DFT results

Crystal	System	Functional	Remark	Result
interstitial O near the interface of SiO₂ with GaN of either polarity	0.8 Å into the amorphous SiO2 from interface 1, the Ga face, (0001), of GaN against SiO2, bonded to 2 Ga + 1 Si at charge +1, bonded to 1 Ga + 1 Si at charge -2	r²SCAN	one site in one model; the defect moves or rebonds away from this site; the same calculation in HSE06 missed its lab check	U_eff (q = 0) 1.47 eV; U_eff (q = -1) -0.07 eV
Si vacancy defect near the (001) Si/Si₄O₅N₂ interface	3.4 Å into Si from interface 1, 4-fold Si-coordinated site	r²SCAN	one site in one model; a nearby site is lower; a lower state of another sort isn't counted; not converged with the cell's size; a broken-symmetry spin state; the same calculation in HSE06 missed its lab check	U_eff (q = -1) 0.29 eV